DFT results

[GGA-PBEsol] Na4Li2CdBr8 (I4/mmm) (remark: doubtful: the cell and its end members may not have kept one structure): Na6CdBr8–Li6CdBr8 mixing energy (Fm-3m endmembers as reference) = 19.09 meV atom⁻¹